Simulation summary

Formula; Case; Method; Mean length of its F-Al bonds to the surface before the kick [Å]; pre-recoil Bader charge QB of the F that receives the kick [e]; Average QTAIM charge of the Al atoms directly bonded to it before the impulse [e]
(0001)-oriented fluorinated α-Al₂O₃ with a bridging-F coverage of 15.3 nm⁻²; recoil ejection of F from the surface, θ = 25° from the outward normal, φ random over open azimuths, highest atom F with 2 F-Al surface bonds, 1.37 nm² cell, T = 0 K; r²SCAN; 1.80; -0.86; 2.52